Calculated properties

DFT (r2SCAN) predicts that Ba3Fe2B4C4AsP (Aea2) has a shear modulus of elasticity of 70 GPa and an E-modulus of 170 GPa.
r2SCAN+D4 predicts that Cd2SeI2 (I-4m2) has a shear modulus of elasticity of 7 GPa and an E-modulus of 19 GPa.
DFT (r2SCAN) predicts that Li4Fe4CoAs5 (P4/n) has a shear modulus of elasticity of 28 GPa and an E-modulus of 70 GPa.
DFT (r2SCAN) predicts that FePd6 (C2/m) has a shear modulus of elasticity of 61 GPa and an E-modulus of 165 GPa.
DFT-PBEsol gives LaFeGa2Al4 (P4/mmm) a shear modulus of elasticity of 59 GPa and an E-modulus of 146 GPa.
DFT (r2SCAN) gives Nb9PdAs7 (P-6) a shear modulus of elasticity of 87 GPa and an E-modulus of 226 GPa.
DFT (r2SCAN) gives Ta2VC2 (R-3m) a shear modulus of elasticity of 172 GPa and an E-modulus of 427 GPa.
r2SCAN+U predicts that LiBa4MnW2O12 (P3m1) has a shear modulus of elasticity of 50 GPa and an E-modulus of 127 GPa.
DFT (r2SCAN) gives Mg8Fe2O11 (P-1) a shear modulus of elasticity of 112 GPa and an E-modulus of 271 GPa.
r2SCAN+rVV10 gives TlCd5O(OH)6F5 (P1) a shear modulus of elasticity of 29 GPa and an E-modulus of 78 GPa.
r2SCAN+U gives Cu2Ge3O8 (C2/m) a shear modulus of elasticity of 79 GPa and an E-modulus of 205 GPa.
r2SCAN+U gives Mn3Fe8O16 (Ama2) a shear modulus of elasticity of 64 GPa and an E-modulus of 170 GPa.